Simulation summary

Crystal & Space group & Case & Method & Remark & Result \\
\hline
Al3Sc & - & open step along [11-2] on the (111) surface, L12 structure, unreconstructed, one layer high, from the vicinal (243) surface with terraces 8.6 Å wide, second lowest-energy edge termination in PBEsol at midway chemical potentials, whose least coordinated atom is Al with 6 neighbours, with 0.33 fewer Sc atoms per period than the crystal and its terraces would have & DFT (PBEsol) & the same calculation in r2SCAN+rVV10 missed its lab check & ledge energy per edge period with μ at the mean of its pure-element bounds 1566 meV; step line energy at the midpoint of the chemical potential range bounded by the pure elements 156.9 meV/Å; step formation energy per period in the Al-rich limit (μ_Al of pure Al) 1252 meV; step formation energy per period in the Sc-rich limit (μ_Sc of pure Sc) 1880 meV \\
H-transfer step from adsorbed CH$_{3}$CH$_{2}$C(O)CHCHCHCH to the Co(0001) surface, CH$_{3}$CH$_{2}$C(O)CHCHCHCH* → CH$_{3}$CH$_{2}$C(O)CCHCHCH* + H* & - & - & rev-vdW-DF2 & not checked against measurements & Δ$_{r}$E for separately adsorbed species -0.16 eV \\
a-InGaO (In:Ga = 1:5) & - & O atom (bonded to 3 Ga; 3.45 Å from the defect) at interstitial H (charge -1; as H on metal; nearest metals Ga at 1.6 Å, Ga at 2.6 Å, Ga at 3.1 Å, Ga at 3.2 Å and Ga at 3.3 Å) & LAK on r2SCAN geometries & such values missed their lab check; a learned potential made the glass; usually not the lowest form at this charge & oxygen-17 quadrupolar coupling C_Q 5.06 MHz \\
amorphous ZrO2 & - & one Ar atom, at one cell's lowest site, centred 2.11 Å from the nearest atom of the undisturbed glass, closest contact Ar to O 2.64 Å & r2SCAN on r2SCAN+rVV10 geometries & not checked against measurements; a learned potential made the glass; bonds of the glass change & ΔE$_{sol}$ (free gas → dissolved state, negative if exothermic) 1.46 eV \\
bare Co(0001) versus methylated amorphous SiO$_{2}$ (a model of SiOCH), with 2.8 Si-CH$_{3}$ and 1.4 OH per nm² & - & initial uptake of tricarbonyl(2,3-dimethylbutadiene)ruthenium with no inhibitor, precursor gas at 10 Pa & transition-state theory on optB88-vdW//r2SCAN+rVV10 (no better than guessing on published processes) & r2SCAN+rVV10 missed its lab check on sticking probabilities; first steps on ideal surfaces, not a film's selectivity; one patch of a glass that a learned potential made; the limits are for a further step that takes 1 s or no time; the slab may have a lower form; this approach missed its lab check on selectivity; uptake on Co(0001) may be too high; uptake on SiOCH may be too low & lower bound on the uptake rate on Co(0001) relative to that on SiOCH at 250 °C, as log10 9.7; lower bound on the uptake rate on Co(0001) relative to that on SiOCH at 350 °C, as log10 9.2; upper limit of the log10 uptake-rate ratio Co(0001)/SiOCH at 250 °C 11.5; upper limit of the log10 uptake-rate ratio Co(0001)/SiOCH at 350 °C 11.7 \\
oxygen vacancy after N addition in the near-interface region of Al$_{2}$O$_{3}$ (amorphous) on In$_{2}$O$_{3}$(001) (bixbyite) & - & 1.9 Å into the a-Al$_{2}$O$_{3}$ from interface 1 & hybrid DFT (HSE06) & one site in one model; this method missed its lab check & a$_{iso}$ (14N, atom with the most spin, q = +3) 21.8 MHz \\
dehydrated amorphous SiO$_{2}$ with strained, exposed Si sites and 1.4 free OH/nm² & - & O atom (in CH3O; bonded to C, and to Si of the surface; accepting an H bond from O) of reacted Hf(OMe)4 (split into C3H9HfO3 (on O and Si) and CH3O (on Si)), surface concentration Γ = 0.69 nm⁻² & PBEsol ΔSCF on r2SCAN+rVV10 geometries & not checked against measurements; one small patch, and a learned potential made the glass; the surface is metastable, as it has a lower form; other products may be lower & O 1s core-electron binding energy shift (ΔCEBE) relative to O bonded to both C and Hf in gas-phase tetramethoxyhafnium 1.09 eV \\
the reaction cyclo[CH(SiCl)CHCHCHCH]* → (Cp)* + SiCl* on Si-terminated tetragonal MoSi2(112) & - & - & harmonic transition-state theory on RPBE//rev-vdW-DF2 & the surface itself rearranges & 200 °C forward rate constant, log10(k/s⁻¹) 6.2; 300 °C forward rate constant, log10(k/s⁻¹) 7.6; 400 °C forward rate constant, log10(k/s⁻¹) 8.5 \\
the reaction CHCHC* → CHC* + CH* on Rh(211) & - & - & RPBE//rev-vdW-DF2 & - & energy barrier for the surface reaction from the adsorbed initial state 1.25 eV \\
thiophene adsorbed on Si(100)-(2×1), with one H on each dimer atom & - & coverage 0.85 per nm², intact & r2SCAN+rVV10 & - & closest nonbonded contact between adsorbate S and surface H 2.89 Å \\
bare AlN(10-10) & - & O atom (in ClMoO2; bonded to Mo) of reacted MoO2Cl2 (split into ClMoO2 (on Al and N) and Cl (on Al)), coverage 1.08 per nm² & PBEsol ΔSCF on r2SCAN+rVV10 geometries & not checked against measurements; other products may be lower & O 1s XPS chemical shift referenced to the O atom bonded to Mo in the free MoO$_{2}$Cl$_{2}$ molecule -3.09 eV \\
amorphous 4:1:1 indium-gallium-zinc oxide & - & O atom (bonded to 1 In, 1 Ga and 1 Zn; 3.29 Å from the defect) at an O vacancy holding one H (charge -1; as H on metal; the missing O was bonded to 2 In, 1 Ga and 1 Zn; nearest metals Zn at 1.8 Å, In at 1.8 Å, Zn at 2.5 Å, In at 2.7 Å and In at 3.5 Å) & DFT (r2SCAN) & such values missed their lab check; a learned potential made the glass; it may ionize in a larger cell; metals trap two of the electrons, and in HSE06 such forms are almost never as stable as charge +1 & oxygen-17 quadrupolar coupling C_Q 5.86 MHz; EFG tensor asymmetry 0.51 \\
hydroxylated α-Al2O3(0001), with 15.3 bridging OH per nm² & - & surface O atom (bonded to 2 Al, and to Al of the adsorbate; accepting an H bond from O; level with the adsorbate-free surface's top heavy atom) beside reacted AlMe (turned into CH4Al (with H from the slab, on O)), coverage 0.73 per nm² & PBEsol ΔSCF on r2SCAN+rVV10 geometries & its lab check passed, but had no case like this; other products may be lower & O 1s core-level binding energy (CLBE, from the surface's pre-adsorption vacuum level, aligned to one measured peak) 534.25 eV; oxygen 1s core-electron binding energy shift (ΔCEBE) from the same level in the substrate -0.09 eV \\
the reaction CH3N(CH3)CH2CHN(CH3)CH3* → CH3N(CH3)CHCHN(CH3)CH3* + H* on Ni-terminated δ-Ni2Si(100) (axes b < a < c) & - & - & rev-vdW-DF2 & this method missed its lab check & energy barrier for the surface reaction from the adsorbed initial state 0.94 eV \\
splitting of a free SI$_{2}$ molecule into neutral SI and I fragments & - & - & ωB97M-V//ωB97X-D3(BJ) & not checked against measurements & dissociation energy at 0 K 1.52 eV \\
SrPd2Bi2 & P4/nmm & r2SCAN structure & LAK + Boltzmann transport with a constant mean free path & the same calculation in r2SCAN missed its lab check; without dispersion, so weakly bound layers or chains may lie too far apart; so anisotropic that a polycrystal's value can lie far from the mean & Hall carrier density at 295 K from the absolute value of the average Hall coefficient 2.39 ×10²² cm⁻³; μ$_{H}$/λ at 295 K (mean free path λ in nm) 1.32 cm2/V·s \\
amorphous 1:3:6 indium-gallium-zinc oxide & - & Zn atom (bonded to 4 O; 2.47 Å from the defect) at interstitial H (charge -1; as a hydroxyl; nearest metals Zn at 2.5 Å, Zn at 2.5 Å, Zn at 2.6 Å, Zn at 2.8 Å and Zn at 3.0 Å) & DFT (r2SCAN) & such values missed their lab check; a learned potential made the glass; it may ionize in a larger cell; metals trap two of the electrons, and in HSE06 such forms are almost never as stable as charge +1 & ⁶⁷Zn quadrupole coupling C_Q (eQV_zz/h) -20.1 MHz; EFG tensor asymmetry 0.61 \\
interstitial Cl in amorphous In-Ga oxide (In:Ga = 2:1) & - & at a site where it rests at charge -1 as a chloride ion, with Cl bonded to In at 2.47 Å, Ga at 2.70 Å, In at 2.83 Å, Fermi level at the conduction band minimum, against ½Cl2 & HISS & a learned potential made the glass; not checked against measurements; one site in one model; includes a lasting rearrangement of the glass & E$_{f}$ (q = -1) -1.16 eV \\
gas-phase dissociative ionization e⁻ + SiI(OMe)3 → Si(OMe)3⁺ + I + 2 e⁻ & - & - & r2SCAN-D4//ωB97X-D3(BJ) & not checked against measurements & thermochemical threshold at 0 K 9.70 eV \\
free-standing (100) slab of monoclinic (P21/c) HfO$_{2}$ with 6 cation layers & - & surface cell: 1 × 2, adsorbates: none & HSE06 on r2SCAN+rVV10 geometries & not checked against measurements; the k-mesh can miss a band edge & average bulk-based EA of the two surfaces 3.02 eV \\
4H-SiC & P63mc & interstitial W, 4H polytype, charge +3, spin 1/2, about Cs symmetry, nucleus: C with 4 Si at 1.77 to 1.90 Å, 4.09 Å from the atom with the most spin, mean of 2 alike & hybrid DFT (HSE06) & - & A$_{iso}$(¹³C) 9.04 MHz; b(¹³C) (where A∥ = a + 2b) 1.67 MHz; Voronoi atomic spin population ρ 0.013 electrons; site-projected net spin of s character (PAW sphere) 0.002 electrons; net p-electron spin within the atom's projector augmented-wave sphere 0.008 electrons \\
hafnon (hafnium silicate) & - & vacancy-H pair (Vac$_{\mathrm{O}}$–H$_{\mathrm{i}}$), charge -1, C1 symmetry, local vibrational mode: the 2nd highest of 2 & RPBE at r2SCAN's lattice & may lie within the host's longitudinal optical band & harmonic wavenumber 1145 cm-1 \\
hydroxylated rutile-phase SnO$_{2}$(110) bearing 4.7 terminal and 4.7 bridging OH groups per nm² & - & reaction O-H* + SnCl4 → O-SnCl3* + HCl (first ligand exchange), 1.29 nm² slab cell & r2SCAN+rVV10 & sensitive to the slab's thickness & change in zero-point energy on adsorption, before reaction 0.01 eV; ZPE(separated products) − ZPE(separated reactants) -0.15 eV \\
interstitial C at the RhAl(110)/O-terminated α-quartz SiO$_{2}$(0001) interface & - & 1 solute per 1.25 nm², 10:6 surface unit cell match, twist angle 0°, SiO$_{2}$ strain 0.9% and -1.1% & DFT (PBEsol) & not checked against measurements; an idealized interface, with no sites tried inside the SiO2; the partner has distorted & most negative segregation energy from an interstitial site in bulk RhAl (negative if segregation is favoured) -3.94 eV \\
bare (100) face of TiN & - & bis(cyclopentadienyl)dihydridomolybdenum adsorbed, lateral cell area: 1.16 nm² & rev-vdW-DF2//r2SCAN+rVV10 & not checked against measurements; crowded by its periodic images; the adsorbed molecule has a nearly broken bond & molecular E$_{ads}$, negative for exothermic adsorption -1.79 eV \\
appearance of F⁺ from gaseous PF$_{2}$ under electron impact (co-products: PF + 2 e⁻) & - & - & CCSD(T)//ωB97X-D3(BJ) & not checked against measurements & thermochemical threshold at 0 K 22.40 eV \\
H⁻ formation from gaseous BH(OH$_{2}$) by electron-induced ion-pair dissociation, leaving B(OH$_{2}$)⁺ & - & - & CCSD(T)//ωB97X-D3(BJ) & not checked against measurements; a structure keeps a stray imaginary mode; the neutral has a lower form & thermochemical threshold at 0 K 9.01 eV \\
amorphous 2:1:1 indium-gallium-zinc oxide & - & O atom (bonded to 1 In and 2 Ga at 1.84 to 2.19 Å), quenched structure 6, no defects & HSE06 on r2SCAN geometries & such values missed their lab check; a learned potential made the glass & oxygen-17 quadrupolar coupling C_Q 5.33 MHz \\
reaction in which aqueous F⁻ cleaves the Ge-H bond of GeF$_{3}$-H & - & microsolvated by 3 extra waters, 1 mol/L etchant, associative route & ωB97M-V/SMD//B3LYP-D4 & this method missed its lab check & electronic energy of the reactant complex relative to the isolated reactants -12.9 kJ mol⁻¹; electronic energy of the intermediate adduct with respect to the isolated reactants -84.8 kJ mol⁻¹; electronic energy of the second transition state relative to the separated reactants (Ge-F forms, Ge-H breaks and 3 H transfers) 2.0 kJ/mol; E$_{el}$(product complex) − E$_{el}$(separated reactants) -110.3 kJ mol⁻¹ \\
bare RuAl(110) & - & C atom (bonded to H, C and S, and to Ru of the surface; one of 2 alike) of intact adsorbed thiophene, coverage 1.00 per nm² & r2SCAN on r2SCAN+rVV10 geometries & at best metastable, as a reacted form is lower & C Bader charge (ground state) -0.33 e; Bader charge of C with the core hole (hole charge included) -1.06 e; gain in QTAIM electron population of the adsorbate due to the core hole (exaggerates the charge transfer) 0.90; spread of the C 1s initial-state shifts across like atoms (highest minus lowest) 0.11 eV \\
antiparallel SnSe$_{2}$ homobilayer with the stacking sequence AbC CbA & - & P = 1 GPa along the layer normal, ABC notation starting at the bottom, uppercase for anion sites & optB86b-vdW & not checked against measurements; sensitive to the choice of valence shells & H − H(AbC AcB) 176.85 meV per unit cell; interlayer distance between facing atomic planes 3.613 Å \\
vacancy-compensated Ga-doped Hf$_{0.5}$Zr$_{0.5}$O$_{2}$ in the antipolar Pbca structure, 6.25% Ga on cation sites, 1.56% V_O on O sites & - & in-plane lattice fixed to the polar phase's (111) plane at -3% biaxial strain, most stable orientation of this phase, one Hf$_{15}$Zr$_{15}$Ga$_{2}$O$_{63}$ special quasirandom structure & DFT (LDA) & not checked against measurements & pseudocubic lattice parameter, shortest axis 4.904 Å; intermediate-length cell edge in the pseudocubic setting 4.971 Å; largest pseudocubic lattice parameter 5.125 Å \\